First-principles data

PBEsol gives Si_Ru in an amorphous Al2O3 stack between Ru(0001) electrodes (outermost electrode layer at interface 1, site coordinated by 1 O + 9 Ru, 10.5×10¹³ cm⁻²) (remark: one site in one model) a Bader charge of the Si atom of 1.09 e. r2SCAN+rVV10 predicts that a neutral Si atom on As's site in bare A face of GaAs(111) reconstructed with 2×2 periodicity (cell cross-section 1.66 nm² parallel to the surface) (remark: a carrier lies partly on the slab's underside) has a Bader charge of the Si atom (in the second atomic layer (a fourfold site)) of -0.32 e, a Bader charge of the Si atom (in the second atomic layer (a threefold site)) of -0.09 e, a q(Si), Bader, 4th atomic layer of -0.17 e and a q_Bader(Si), sixth atomic layer of -0.16 e. r2SCAN+rVV10 gives a Si substitutional on Mg in Mg3CdTe4 in P-43m, #215 (atomically ordered alloy) a Bader charge on Si for defect charge state q = +2 of 0.90 e, a Bader charge on Si for defect charge state q = +1 of 0.60 e, a Bader charge on Si for defect charge state q = 0 of 0.50 e and a Bader charge on Si for defect charge state q = -1 of 0.06 e. r2SCAN+rVV10 predicts that a neutral Si atom on In's site in bare A face of InP(111) reconstructed with 2×2 periodicity (cell cross-section 1.80 nm² parallel to the surface) has a Bader charge of Si in the topmost layer of 1.38 e, a Bader charge of Si in the third atomic layer of 1.94 e and an atoms-in-molecules charge of Si, fifth atomic layer of 1.88 e.